- VTaSiC3 (P3m1, no. 156), uniaxially strained by +1% along [1-100]: PBEsol+SOC calculated band gap 0.00 eV
- CdGeAl2O5 (P3m1, no. 156): revM11 calculated band gap 7.34 eV